First-principles data

## Gd4N2SeS2 (#12)
r2SCAN results
ΔH_f: -2.11 eV per atom